DFT results

- Pb2Sn2S3Se (space group R-3m): hybrid DFT (HSE06) calculated energy gap 0.24 eV
- CdHfPd2 (space group Fm-3m): SevenNet-0 (machine-learned potential) (remark: without LO-TO splitting) maximum zone-center phonon frequency (no LO-TO splitting) 128 1/cm
- orthorhombic LiCoCl₃ (space group Cmc2₁, No. 36): PBEsol+DMFT long-time d-shell moment in the paramagnet (maximum over sites) 2.863 μB, maximum instantaneous local moment of a d shell 2.887 μB
- orthorhombic Nb₈Fe (space group Fmmm, No. 69): MACE-MPA-0 (machine-learned potential) average volume per atom 17.5 Å^3/atom